DFT results

Compound	Symmetry	System	Method	Remark	Result
S substituting for Al at the coincidence interface of RuAl(110) with N-terminated TiN(111)	-	one solute atom per 1.64 nm², matched at 13:21 surface cells, rotated by 11.3°, TiN strained by 1.7% and -1.2%	r²SCAN	not checked against measurements; an idealized interface, with no sites tried inside the TiN	ΔE<sub>seg</sub> for the lowest-energy segregation site, bulk RuAl substitutional reference (negative = attractive) -0.25 eV
gaseous TaH2Cl3	-	name: trichlorodihydridotantalum	ωB97X-D3(BJ)	-	energy of zero-point vibrations 0.522 eV; lowest vibrational frequency in the harmonic approximation 95 cm⁻¹; highest harmonic frequency ω<sub>max</sub> 1990 cm⁻¹
TiSi<sub>2</sub> (titanium disilicide)	Cmcm, orthorhombic	Si excess of 0.2 at.%	PBEsol + transition-state theory with r2SCAN vibrations	the same calculation in r2SCAN missed its lab check on diffusion in compounds; leaves out a mechanism that could be faster; a lower path may exist	activation energy for net-transport (not tracer) diffusion of Ti along the a axis at 300 °C 3.85 eV; log10 of the mass-transport (non-tracer) diffusion coefficient of Ti along the a axis in cm²/s at 100 °C -52.5; log10 of the mass-transport (non-tracer) diffusion coefficient of Ti along the a axis in cm²/s at 300 °C -34.4; log10 of the mass-transport (non-tracer) diffusion coefficient of Ti along the a axis in cm²/s at 400 °C -29.4
clean TiN(100) versus NH<sub>2</sub>/NH-terminated amorphous Si<sub>3</sub>N<sub>4</sub> (4.3 and 4.3 nm⁻², respectively)	-	initial uptake of tricarbonyl(2,3-dimethylbutadiene)ruthenium after the inhibitor butanal (100 Pa; a layer with a one-molecule gap in each cell wherever it stays), under 10 Pa of precursor	transition-state theory on r2SCAN+rVV10 (no better than guessing on published processes)	this method missed its lab check on sticking probabilities; first steps on ideal surfaces, not a film's selectivity; one patch of a glass that a learned potential made; the limits are for a further step that takes 1 s or no time; the slab has a lower form; this approach missed its lab check on selectivity; uptake on TiN(100) is rough	log₁₀ of uptake rate on TiN(100) over Si<sub>3</sub>N<sub>4</sub> (lower limit, 150 °C) -17.3; log₁₀ of uptake rate on TiN(100) over Si<sub>3</sub>N<sub>4</sub> (lower limit, 250 °C) -17.1; log₁₀ of uptake rate on TiN(100) over Si<sub>3</sub>N<sub>4</sub> (lower limit, 350 °C) -16.9; log10(r_TiN(100)/r_Si<sub>3</sub>N<sub>4</sub>) upper bound (150 °C) -6.7; log10(r_TiN(100)/r_Si<sub>3</sub>N<sub>4</sub>) upper bound (250 °C) -5.9; log10(r_TiN(100)/r_Si<sub>3</sub>N<sub>4</sub>) upper bound (350 °C) -5.3
layered hexagonal Al<sub>0.67</sub>Sc<sub>0.33</sub>N alloyed with Y (12.5% of the cation sublattice), flat layers imposed	-	zero stress, one Al<sub>26</sub>Sc<sub>16</sub>Y<sub>6</sub>N<sub>48</sub> special quasirandom structure (SQS)	r²SCAN	not checked against measurements	a 3.517 Å; lattice constant c 4.433 Å
ligand-exchange pathway from Si(CH<sub>3</sub>)<sub>4</sub> + BH<sub>3</sub> to SiH(CH<sub>3</sub>)<sub>3</sub> + BH<sub>2</sub>CH<sub>3</sub> in the gas phase	-	-	r2SCAN-D4//ωB97X-D3(BJ)	not checked against measurements	ΔH‡(298 K) relative to separated reactants on the singlet surface 39.5 kJ mol⁻¹
WSi<sub>2</sub> (tungsten disilicide)	I4/mmm, tetragonal	Ga substituting for Si at the (110) stacking fault, R = 1/4[1-11]	r²SCAN	not checked against measurements	segregation energy at the site closest to the fault plane (negative = bound) -0.147 eV
amorphous In-Zn oxide (In:Zn = 1:3)	-	Zn atom (bonded to 4 O; 1.99 Å from the defect) at an O vacancy (charge +2; the missing O was bonded to 1 In and 4 Zn; nearest metals Zn at 2.0 Å, Zn at 2.0 Å, In at 2.3 Å, Zn at 2.8 Å and Zn at 2.9 Å)	LAK on r2SCAN geometries	such values missed their lab check; a learned potential made the glass	⁶⁷Zn quadrupole coupling constant (C_Q) -20.4 MHz
cluster of 6 Ir atoms on the bare TiN(100) surface	-	most stable of the structures adsorbed flat	r2SCAN+rVV10	-	minimum intra-cluster Ir-Ir bond length 2.51 Å; nearest-neighbor distance to a surface N atom 2.02 Å; net Bader charge of the cluster -2.04 e; cluster net spin magnetic moment from Hirshfeld analysis 0.0 Bohr magnetons; adhesion energy from a single-point free-cluster reference at the supported geometry (positive if bound) 15.29 eV
low-density a-InGaZnO<sub>4</sub> model with ρ = 5.24 g·cm⁻³	-	Zn atom (bonded to 4 O at 1.96 to 2.01 Å), defect-free quenched configuration #7	HSE06 on r2SCAN geometries	such values missed their lab check; a learned potential made the glass; the sign means little, as η is near 1	⁶⁷Zn quadrupole coupling constant (C_Q) -15.9 MHz
gas-phase dissociative ionization e⁻ + Sn(O)Me2 → Sn(O)Me + CH3⁺ + 2 e⁻	-	-	B2GP-PLYP-D3(BJ)//ωB97X-D3(BJ)	not checked against measurements	thermodynamic energy threshold E<sub>thr</sub> at 0 K 12.27 eV
Rh(211) with adsorbed RhO	-	-	rev-vdW-DF2	-	sum of net atomic Bader charges over the adsorbate -0.51 e; ΔWF on adsorption, 1.07 nm² per adsorbate 0.15 eV; maximum harmonic vibrational wavenumber of the adsorbate 515 cm⁻¹